{"compound": "ScInTe3", "space_group": "Cmc21", "method": "HSE06 + SOC", "Seebeck coefficient at zero doping and 600 K with 1/τ(E) ∝ DOS(E) [μV K⁻¹]": 545, "Seebeck coefficient at zero doping and 900 K with 1/τ(E) ∝ DOS(E) [μV K⁻¹]": 333}
{"compound": "Cd2ZnSe3", "space_group": "Imm2", "method": "HSE06 + SOC", "Seebeck coefficient at zero doping and 900 K with 1/τ(E) ∝ DOS(E) [μV K⁻¹]": -896}